First-principles data

Ca₂LaLu (P4mm); PET-OMat-S (machine-learned potential) (remark: without LO-TO splitting); highest optical phonon frequency at Γ 150 cm⁻¹
Hf2Rh2AsP (P-4m2); PBEsol (remark: without LO-TO splitting); highest optical phonon frequency at Γ 272 cm⁻¹
La₁₀CuAu (I4/mmm); PET-OMat-S (machine-learned potential) (remark: without LO-TO splitting); highest optical phonon frequency at Γ 98 cm⁻¹
magnesium cyanamide (MgCN₂) (Pnma); PBEsol (remark: without LO-TO splitting); highest optical phonon frequency at Γ 2145 cm⁻¹
CdYAsSe (R3m); r2SCAN (remark: without LO-TO splitting); highest optical phonon frequency at Γ 220 cm⁻¹
Ga₂SeTe₂ (Imm2), under 4 GPa; r2SCAN (remark: without LO-TO splitting); highest optical phonon frequency at Γ 279 cm⁻¹
ZrNb₂Si₆ (C222); PET-MAD-S 1.6 (machine-learned potential) (remark: without LO-TO splitting); highest optical phonon frequency at Γ 368 cm⁻¹
K2CdSnBi2 (P3m1); HISS (remark: without LO-TO splitting); highest optical phonon frequency at Γ 156 cm⁻¹
Sc₃AlN (P6₃/mmc); HSE06 (remark: without LO-TO splitting); highest optical phonon frequency at Γ 716 cm⁻¹
Y₃GaAlN₅ (R3m); PET-OMat-S (machine-learned potential) (remark: without LO-TO splitting); highest optical phonon frequency at Γ 728 cm⁻¹
PdSn (P6₃/mmc); SOGGA (remark: without LO-TO splitting); highest optical phonon frequency at Γ 227 cm⁻¹
MgBeSbH (P3m1); HSE06 (remark: without LO-TO splitting); highest optical phonon frequency at Γ 1664 cm⁻¹